Computed values

Compound	Space group	Functional	Real relative permittivity (n² − k²) at 633 nm	Imaginary part of the dielectric function at 633 nm
HMg$_{2}$Pd$_{6}$	Fm$\bar{3}$m	r²SCAN	-0.72	15
Ag$_{4}$InSr	F$\bar{4}$3m	r²SCAN	-15	26
Cr$_{4}$NbSn	F$\bar{4}$3m	r²SCAN	4.3	32
CaGaSi	P-6m2	r²SCAN	6.9	3.8
Ge$_{2}$Ni$_{3}$Rh	Pmc2$_{1}$	r²SCAN	1.8	22
Ag$_{3}$Al$_{3}$Zn	R3m	r²SCAN	-20	35
Ba2SrIn2Bi4	C2/m	r²SCAN+rVV10	9.9	14
Co$_{4}$MgZr$_{3}$	R$\bar{3}$m	r²SCAN	8.9	21
Cu4GaAl	C2/m	r²SCAN	-12	15
Ba$_{3}$In$_{2}$Zn$_{2}$	C2/m	r²SCAN	-4.7	8.5
Mg$_{4}$Pt$_{5}$Y	P4/mmm	r²SCAN	-13	14
AsHfNi$_{2}$	P6$_{3}$/mmc	r²SCAN	9.9	17